Formula & Symmetry & System & Method & Result \\
\hline
Au3Pd4Sc & I4/mmm, No. 139 & (100) facet, 4.1 Å film & r²SCAN & average nearest-neighbor distance 2.709 Å; separation of the film's two opposite outermost atomic planes 2.323 Å; closest atom–atom distance 2.607 Å \\
Al5As2P3 & C2, No. 5 & (100) facet, 13.2 Å film & r²SCAN & average nearest-neighbor distance 2.372 Å; separation of the film's two opposite outermost atomic planes 12.56 Å; closest atom–atom distance 2.314 Å \\
Ti3Cu4Si2 & P-62m & (10-10) surface, 15.7 Å film & r²SCAN & average nearest-neighbor distance 2.398 Å; separation of the film's two opposite outermost atomic planes 14.42 Å; closest atom–atom distance 2.301 Å \\
Ge2LaMnPd & I-4m2, No. 119 & (100) facet, 8.5 Å film & GGA-PBEsol & average nearest-neighbor distance 2.593 Å; separation of the film's two opposite outermost atomic planes 6.637 Å; closest atom–atom distance 2.437 Å \\
rock-salt lead sulfide & - & (110) facet, 10.4 Å film & r²SCAN & average nearest-neighbor distance 2.859 Å; separation of the film's two opposite outermost atomic planes 8.229 Å; closest atom–atom distance 2.821 Å \\
CaGeZn & P6_3/mmc, No. 194 & (11-20) facet, 4.2 Å film & r²SCAN & average nearest-neighbor distance 2.598 Å; separation of the film's two opposite outermost atomic planes 2.061 Å; closest atom–atom distance 2.403 Å \\
Rh4Sr3Zn2 & C2/m, No. 12 & (110) facet, 8.0 Å film & r²SCAN & average nearest-neighbor distance 2.669 Å; separation of the film's two opposite outermost atomic planes 7.180 Å; closest atom–atom distance 2.444 Å \\
As2CoCr & Pmn2_1, No. 31 & (100) facet, 10.4 Å film & GGA-PBEsol & average nearest-neighbor distance 2.319 Å; separation of the film's two opposite outermost atomic planes 8.725 Å; closest atom–atom distance 2.209 Å \\
MnTa2W & - & (100) film, about 9 Å thick ({110} on the underlying cubic axes), with Fe for the outermost Mn & GGA-PBEsol & average nearest-neighbor distance 2.616 Å; out-of-plane distance between the outermost atoms 6.702 Å; nearest-neighbour distance from a substitution site to the rest of the slab 2.490 Å \\
BaGe2Ru2 & Fddd, No. 70 & (010) facet, 10.5 Å film & r²SCAN & average nearest-neighbor distance 2.575 Å; separation of the film's two opposite outermost atomic planes 9.120 Å; closest atom–atom distance 2.347 Å \\
BaAl2Te4 & P4/nbm & (100) surface, 16.9 Å film & HSE & average nearest-neighbor distance 2.763 Å; separation of the film's two opposite outermost atomic planes 15.87 Å; closest atom–atom distance 2.615 Å \\
NiSi2Sr & R3m, No. 160 & (11-20) facet, 5.8 Å film & r²SCAN & average nearest-neighbor distance 2.484 Å; separation of the film's two opposite outermost atomic planes 4.569 Å; closest atom–atom distance 2.269 Å \\